Tl₂SCl₄IBr [I4mm], on the lattice of Cs2SCl4IBr by MACE-MPA-0 (machine-learned potential) (remark: without LO-TO splitting) → highest phonon wavenumber at q = 0 (without LO–TO splitting) 260 cm⁻¹
Au2Tl2I3Br5 [P1], +3% biaxial strain in the (001) plane by rVV10 (remark: without LO-TO splitting) → highest phonon wavenumber at q = 0 (without LO–TO splitting) 216 cm⁻¹